Computed values

HSE06 hybrid DFT run on monoclinic hafnium(IV) oxide [P2_1/c], tin–nitrogen defect pair (Sn_Hf–N_i), charge +2, spin 1/2, about C1 symmetry, nucleus: O with 1 N at 1.34 Å and 2 Hf at 2.19 to 2.26 Å, 1.34 Å from the atom with the most spin finished: ¹⁷O isotropic hyperfine coupling constant = -18.2 MHz, anisotropic ¹⁷O hyperfine coupling constant b (A∥ = a + 2b) = -28.5 MHz, eQV_zz/h at the ¹⁷O nucleus = -11.4 MHz, EFG asymmetry (V_xx − V_yy)/V_zz = 0.22, site spin magnetisation (Voronoi-cell integration) = 0.148 electrons, s-projected spin magnetization within the atom's PAW sphere = 0.003 electrons
HSE06 hybrid DFT run on ordered Hf0.5Zr0.5O2 [Pc], fluorine–lanthanum defect pair (F_O–La_Hf), polar orthorhombic phase, Hf and Zr in alternate (001) planes, charge +1, spin 1/2, on the O site with 1 Hf and 2 Zr at a mean 2.11 Å, about C1 symmetry, nucleus: O with 1 O at 2.07 Å, 1 Hf at 2.10 Å, 1 Zr at 2.11 Å and 1 La at 2.32 Å, with the most spin (remark: a lower, rearranged state exists) finished: ¹⁷O isotropic hyperfine coupling constant = -61.0 MHz, anisotropic ¹⁷O hyperfine coupling constant b (A∥ = a + 2b) = -85.4 MHz, eQV_zz/h at the ¹⁷O nucleus = -8.86 MHz, EFG asymmetry (V_xx − V_yy)/V_zz = 0.38, site spin magnetisation (Voronoi-cell integration) = 0.518 electrons, s-projected spin magnetization within the atom's PAW sphere = 0.011 electrons
DD-PBE0 on HSE06 geometries run on monoclinic zirconium(IV) oxide, substitutional molybdenum on the zirconium site (Mo_Zr), charge -1, spin 3/2, about C1 symmetry, nucleus: O with 2 Zr at 2.00 to 2.13 Å and 1 Mo at 2.03 Å, 2.03 Å from the atom with the most spin finished: ¹⁷O isotropic hyperfine coupling constant = 1.05 MHz, anisotropic ¹⁷O hyperfine coupling constant b (A∥ = a + 2b) = 1.73 MHz, eQV_zz/h at the ¹⁷O nucleus = -1.36 MHz, site spin magnetisation (Voronoi-cell integration) = 0.089 electrons
PBEsol on HSE06 geometries run on sapphire (aluminum(III) oxide), lanthanum–zirconium defect pair (La_Al–Zr_Al), charge 0, spin 1/2, about C3 symmetry, nucleus: O with 3 Al at 1.81 to 1.94 Å and 1 La at 2.15 Å, 4.06 Å from the atom with the most spin, mean of 3 alike finished: ¹⁷O isotropic hyperfine coupling constant = -2.37 MHz, anisotropic ¹⁷O hyperfine coupling constant b (A∥ = a + 2b) = -0.62 MHz, eQV_zz/h at the ¹⁷O nucleus = 3.72 MHz, site spin magnetisation (Voronoi-cell integration) = 0.004 electrons
HSE06 hybrid DFT run on beta-gallium sesquioxide [C2/m], chlorine–lithium defect pair (Cl_O–Li_Ga), charge 0, spin 1/2, on the Ga site with 4 O at a mean 1.84 Å and the O site with 3 Ga at a mean 1.91 Å, about C1 symmetry, nucleus: O with 1 Li at 1.88 Å and 2 Ga at 1.89 to 2.00 Å, with the most spin finished: ¹⁷O isotropic hyperfine coupling constant = -60.0 MHz, anisotropic ¹⁷O hyperfine coupling constant b (A∥ = a + 2b) = -123 MHz, eQV_zz/h at the ¹⁷O nucleus = -12.1 MHz, EFG asymmetry (V_xx − V_yy)/V_zz = 0.57, site spin magnetisation (Voronoi-cell integration) = 0.801 electrons, s-projected spin magnetization within the atom's PAW sphere = 0.013 electrons